Computed values

Q: What does DFT-r2SCAN give for LiZn14Pd4AlO20 [P-42m]?
A: The V/N is 11.8 Å³ per atom.

Task: estimate the r2SCAN+rVV10 result for the (1 1 0) surface plane of Ga2GeSe [I-42d, #122].
Answer: ionization energy 5.07 eV

Task: estimate the DFT-r2SCAN result for YMnC2 [Cmcm].
Answer: bulk modulus 173 GPa

Task: estimate the r2SCAN+U, with HSE06's ε∞ result for Ca4CrIrV2O12 [P-1, #2].
Answer: static dielectric constant 52.3